DFT results

r²SCAN predicts that the (102) surface plane of orthorhombic WGe2 (tungsten digermanide) (Pnma, no. 62) has a r2SCAN E_ads(N2, molecular) of -0.48 eV.
r²SCAN predicts that orthorhombic Sr2Pd3 (010) (Cmce, no. 64) has a r2SCAN E_ads(N2, molecular) of -0.33 eV.
r²SCAN gives the (110) surface of Co4Ga3Ge (Im-3m) a r2SCAN E_ads(N2, molecular) of -0.57 eV.
r²SCAN predicts that the (010) surface of Ca7Sn3O2 (Cmmm) has a r2SCAN E_ads(N2, molecular) of -0.26 eV.
r²SCAN gives orthorhombic NbGaGe (010) (Cmcm, no. 63) a r2SCAN E_ads(N2, molecular) of -0.35 eV.
r²SCAN predicts that orthorhombic Sc3SbTe2 (010) (Immm, no. 71) has a r2SCAN E_ads(N2, molecular) of -0.47 eV.
r²SCAN gives β-molybdenum monoboride (111) (Cmcm, no. 63) a r2SCAN E_ads(N2, molecular) of -0.67 eV.
r²SCAN gives tetragonal Hf4MnZn3 (001) (P4/mmm, no. 123) a r2SCAN E_ads(N2, molecular) of -3.19 eV.